Calculated properties

With PBEsol+DMFT, we obtain for D019 Fe3Ga (#194) ((0001) biaxial strain, ε = -3%) a maximum dynamically screened moment of a d shell in the paramagnetic state of 1.311 μ_B, a maximum short-time (τ = 0) d-shell moment of 2.107 μ_B and a QP mass enhancement of 3.356. Calculations on Co1 Ni2 Sn3 (#164) with PBEsol+DMFT yield a maximum dynamically screened moment of a d shell in the paramagnetic state of 0.132 μ_B, a maximum short-time (τ = 0) d-shell moment of 1.337 μ_B and a QP mass enhancement of 1.264. With PBEsol+DMFT, we obtain for FePt6Zn (P4/mmm) a maximum dynamically screened moment of a d shell in the paramagnetic state of 2.826 μ_B and a maximum short-time (τ = 0) d-shell moment of 2.985 μ_B. Calculations on Cr1 Mn3 W2 (#166) with PBEsol+DMFT yield a maximum dynamically screened moment of a d shell in the paramagnetic state of 0.456 μ_B, a maximum short-time (τ = 0) d-shell moment of 2.012 μ_B and a QP mass enhancement of 1.386.